According to r2SCAN+SOC, V2Pt3Ir3 (P-6m2) has an enthalpy of formation of -0.5 eV atom⁻¹.
According to DFT-PBEsol, HgMg2S2Se (R3m) has an ω_max(Γ) of the simulation cell of 333.4 1/cm.
According to DFT (LDA), Na2BiH (I4mm) has an average volume per atom of 25 Å³ per atom.
At the DFT (LDA) level, K2CdZrO4 (I-4) (remark: without LO-TO splitting) shows a maximum zone-center phonon frequency (no LO-TO splitting) of 724 1/cm.
According to DFT-PBEsol, BaSrAuAg (F-43m) has a bulk resistivity at room temperature of 25 μΩ-cm.
According to MS-PBEl, Ag2ZnGeTe4 (I-42m) (remark: doubtful: it includes the strain energy of another functional's geometry) has an enthalpy of formation of -0.2 eV atom⁻¹.
According to DFT-PBEsol, RbHgInBr6 (P312) (with the lattice vectors of CsHgInBr6) (remark: without LO-TO splitting) has a maximum zone-center phonon frequency (no LO-TO splitting) of 178 1/cm.
According to LAK, SrAl2C2 (P-3m1) has an average volume per atom of 14 Å³ per atom.
At the PET-OMat-S (machine-learned potential) level, Ga3AsP2 (Cmc21) shows an enthalpy of formation of -0.4 eV atom⁻¹.
At the PET-MAD-S 1.6 (machine-learned potential) level, Hg4Se3Te (R-3m) shows an enthalpy of formation of -0.1 eV atom⁻¹.
According to DFT-PBEsol, Ti4NbCo (P4/mmm) has a transverse wave speed c_T in a polycrystalline solid of 2.469 km s⁻¹ and a Debye temperature derived from elastic moduli of 333.7 K.
At the HSE12s level, InAl3PAs3 (Pmm2) (under 8 GPa pressure) shows a calculated smallest valence-to-conduction band gap at the same k-point of 1.849 eV.
At the optB86b-vdW level, HgGeS (P3m1) shows a calculated smallest valence-to-conduction band gap at the same k-point of 1.448 eV.
According to DFT-r2SCAN, half-Heusler ScPtSb (F-43m) has an average volume per atom of 21 Å³ per atom.
In the lab, unstrained NbN (phase not stated) shows a resistivity of 78 μΩ cm. At the DFT-r2SCAN level, niobium nitride (NbN) (Cm) (with the lattice vectors of WN) shows a bulk resistivity at room temperature of 39 μΩ-cm.
At the LDA+SOC level, WZnAl2 (I-4m2) shows a N(E) within ~0.2 eV of E_F of 0.131 states/eV per atom.